ScMn₂Fe₄Ga₆ (space group Immm); DFT-r2SCAN; largest atomic magnetic moment 2.92 μ_B; μ_0M_s 0.83 T; unsigned degree of spin polarisation at EF 41 %; energy by which FM order is favored over the best competing order 28 meV per magnetic atom
Fe(OH)₃·H₂O (space group Pc); r2SCAN+U+rVV10; largest atomic magnetic moment 4.00 μ_B; μ_0M_s 0.00 T; energy by which FM order is favored over the best competing order -116 meV per magnetic atom
Cr₂V₃O₆ (space group C2/m); r2SCAN+U; largest atomic magnetic moment 2.39 μ_B; energy by which FM order is favored over the best competing order -225.5 meV per magnetic atom
V2SiO4 (space group P-3m1); DFT-r2SCAN; largest atomic magnetic moment 2.31 μ_B; μ_0M_s 0.00 T; energy by which FM order is favored over the best competing order -165 meV per magnetic atom
CrVO4-type TiPO4 (space group Cmcm); r2SCAN+rVV10; largest atomic magnetic moment 0.65 μ_B; μ_0M_s 0.00 T; energy by which FM order is favored over the best competing order -49 meV per magnetic atom
BiNi3O6 (space group Cmcm); r2SCAN+rVV10 (remark: the magnetic order is undecided); largest atomic magnetic moment 0.97 μ_B; μ_0M_s 0.29 T; energy by which FM order is favored over the best competing order 2 meV per magnetic atom
Ba2CrCl6 (space group P-1); r2SCAN+rVV10; largest atomic magnetic moment 3.36 μ_B; μ_0M_s 0.00 T; energy by which FM order is favored over the best competing order -3 meV per magnetic atom
KMoCl₄ (space group R3); DFT-r2SCAN; largest atomic magnetic moment 1.91 μ_B; μ_0M_s 0.00 T; energy by which FM order is favored over the best competing order -90 meV per magnetic atom
Co₂Pd₂Be (space group I4/mmm); DFT-r2SCAN; largest atomic magnetic moment 1.85 μ_B; μ_0M_s 0.00 T; unsigned degree of spin polarisation at EF 0.0 %; energy by which FM order is favored over the best competing order -7 meV per magnetic atom
UPtAs (space group P63mc); DFT-r2SCAN; largest atomic magnetic moment 2.58 μ_B; μ_0M_s 0.55 T; unsigned degree of spin polarisation at EF 79 %; energy by which FM order is favored over the best competing order 5 meV per magnetic atom
Zn₃Fe₃O₈ (space group R-3m); r2SCAN+U; largest atomic magnetic moment 3.96 μ_B; μ_0M_s 0.32 T; unsigned degree of spin polarisation at EF 81 %; energy by which FM order is favored over the best competing order -115 meV per magnetic atom
ZnMnF₆ (space group R-3); DFT-PBE; largest atomic magnetic moment 2.38 μ_B; μ_0M_s 0.34 T; energy by which FM order is favored over the best competing order 1 meV per magnetic atom; vs expt.: saturation moment per atom = 0.359 μB (LiSbF6 type, 4.2 K, magnetization vs 1/H)
AgF₄ (space group Im-3m); DFT-PBE; largest atomic magnetic moment 0.10 μ_B; μ_0M_s 0.04 T; unsigned degree of spin polarisation at EF 81 %; energy by which FM order is favored over the best competing order 5 meV per magnetic atom
MnCuGe (space group P3m1); DFT-r2SCAN; largest atomic magnetic moment 3.93 μ_B; μ_0M_s 0.96 T; unsigned degree of spin polarisation at EF 97 %; energy by which FM order is favored over the best competing order 13.8 meV per magnetic atom
Li₄CrF₇ (space group F-43m); r2SCAN+U (remark: the magnetic order is undecided); largest atomic magnetic moment 2.44 μ_B; μ_0M_s 0.25 T; energy by which FM order is favored over the best competing order 0.0 meV per magnetic atom
Rb₂Be₂MnS₄ (space group C2/c); DFT-r2SCAN; largest atomic magnetic moment 3.94 μ_B; μ_0M_s 0.00 T; energy by which FM order is favored over the best competing order -313 meV per magnetic atom